Simulation summary

PBE predicts that Ta2NbN3 in Pmc21 (+1.5% biaxial (100) strain at constant perpendicular cell length) has an average nearest-neighbor distance ⟨d_NN⟩ of 2.107 Å, a shortest N–neighbor distance in the first coordination shell of 2.054 Å and a maximum first-shell bond length around nitrogen of 2.210 Å.
PBE gives YScGe in I4/mmm a formation enthalpy of -0.75 eV per atom.
vdW-DF-cx predicts that MgCdSnGeO6 in R3 (+1.5% (0001) biaxial strain) has a volume per atom of 11.6 Å³ per atom.
PBE predicts that TiCo6Ge3Si3 in P3m1 has a net spin moment of 0.03 μB/atom.
PBEsol gives a freestanding sheet of HfSSe an ionization potential of 5.75 eV.
PBEsol predicts that K2Hg3Te4 in P-43m (at 1 GPa) (remark: doubtful) has a volume per atom of 37.4 Å³ per atom.
PBE predicts that Ni3AgCu2In2 in Pmm2 has an electronic density of states near the Fermi level (within about 0.2 eV) of 0.600 states/eV per atom.
PBEsol gives CdZnGa4O8 in F-43m a modulus of rigidity (Hill average) of 64.46 GPa, a modulus of elasticity (Hill average) of 172.6 GPa, an elastic stiffness c11 of 229.7 GPa, an elastic stiffness c12 of 152.2 GPa and an elastic stiffness c44 of 90.60 GPa.
PBE predicts that bismuth antimonide (BiSb) in R3m has a modulus of rigidity (Hill average) of 17.22 GPa, a modulus of elasticity (Hill average) of 43.79 GPa, an elastic stiffness c11 of 77.94 GPa, an elastic stiffness c12 of 23.71 GPa, an elastic stiffness c13 of 19.80 GPa and an elastic stiffness c33 of 32.42 GPa.
GW (G0W0@PBE) gives iodine(III) fluoride (IF3) in Cmc21 a calculated E_gap of 4.85 eV.
LDA predicts that MnNbCl6 in P-31m (on the lattice of MnNbBr6) has a maximum spin magnetic moment on a single atom of 4.037 μ_B.
PBE predicts that Zr2CSi in Pmmn has a formation enthalpy of -0.69 eV per atom.
LDA predicts that Al3P2As in Pmm2 (under +1.2% shear between [001] and [100]) has a directional harmonic mean hole mass ⟨1/m_h*⟩⁻¹ of 0.304 m_e.
r2SCAN gives RbFeF4 in P4/mmm (+1% biaxial strain in the (001) plane) a lattice constant a of 3.921 Å, a c-axis lattice parameter of 6.378 Å, a theoretical density of 3.679 g/cm³, an average nearest-neighbor distance ⟨d_NN⟩ of 2.104 Å, a shortest Rb–neighbor distance in the first coordination shell of 3.067 Å and a maximum first-shell bond length around rubidium of 3.067 Å.
PET-OMAD-S+D3(BJ) (machine-learned potential) predicts that ZrSnCl8 in P2 has a modulus of rigidity (Hill average) of 7.83 GPa, a modulus of elasticity (Hill average) of 19.61 GPa and a ν (Hill average) of 0.252.
PBE predicts that Fe20Zn2AlC6 in Fm-3m has a volume per atom of 10.0 Å³ per atom.
PBE+U predicts that Eu2YCo in Pnma has a net spin moment of 3.65 μB/atom.
HSE06@PBE predicts that a freestanding sheet of arsenious sulfide (As2S3) (+1% in-plane uniaxial strain perpendicular to the shortest lattice vector) has a calculated E_gap of 3.19 eV.
PBEsol gives Lu2CH2 in I-4m2 an electron band mass of 1.62 m_e.
PBE predicts that Ta2Si in I4/mcm has an electronic density of states near the Fermi level (within about 0.2 eV) of 0.565 states/eV per atom.
PBE+D3 predicts that CsPbBr2I in P4/mmm (+0.8% (100) biaxial strain) has a volume per atom of 45.8 Å³ per atom.
LDA (VWN) gives Pb2MgS2Se in P-3m1 (+3% (0001) biaxial strain) a calculated E_gap of 0.52 eV.
HSE06@PBE predicts that iodic anhydride (I2O5) in P21/c (-1.5% (010) biaxial strain) has a calculated direct band gap of 4.078 eV.
PBEsol predicts that BST 50/50 (BaSrTi2O6) in Pm (+1.5% uniaxial deformation along [010]) has a length of lattice vector b of 7.981 Å and a theoretical density of 5.596 g/cm³.